First-principles data

- clean TiN(100) versus amorphous SiO2 with a surface OH density of 4.1 per nm², initial uptake of (cyclopentadienyl)indium after the inhibitor (dimethylamino)trimethylsilane (100 Pa; a full layer wherever it stays), under 10 Pa of precursor: transition-state theory on rev-vdW-DF2//r2SCAN+rVV10 (no better than guessing on published processes) (remark: this method missed its lab check on sticking probabilities; first steps on ideal surfaces, not a film's selectivity; one patch of a glass that a learned potential made; the limits are for a further step that takes 1 s or no time; the reference surface relaxed to a lower form; the slab has a lower form; this approach missed its lab check on selectivity; uptake on SiO2 may be too high; uptake on TiN(100) may be too low) lower bound of log10 of the TiN(100)-to-SiO2 uptake-rate ratio at 150 °C 11.9, lower bound of log10 of the TiN(100)-to-SiO2 uptake-rate ratio at 250 °C 7.1, log10 of the TiN(100)/SiO2 uptake rate ratio, upper limit, at 150 °C 15.2, log10 of the TiN(100)/SiO2 uptake rate ratio, upper limit, at 250 °C 12.2